Calculated properties

At the rev-vdW-DF2 level, rock-salt PbSe (space group Fm-3m) (+2% uniaxial strain along [110]) shows a ρ of 8.039 g/cm³, a mean nearest-neighbour distance of 3.082 angstrom, a distance from lead to the closest atom in its first coordination shell of 3.082 angstrom, a d_max from Pb to its first coordination shell of 3.097 angstrom and an average transverse strain of -0.636 %. Measurements on unstrained PbSe (clausthalite, cubic, Fm-3m) find a density of 8.1 g/cm³ (single crystal).